Calculated properties

## clean Mo(110) surface, surface Mo atom (bonded to H and 10 Mo, and to 2 C of the adsorbate; 0.1 Å above the adsorbate-free surface's top heavy atom) beside reacted EtI (split into C2H5 (on Mo) and I (on Mo)), surface coverage 0.89 nm⁻²
r²SCAN on r²SCAN+rVV10 geometries results
remark: other products may be lower
Bader charge of Mo (ground state): 0.21 e
Bader charge of Mo (with the core hole, counting its charge): -0.22 e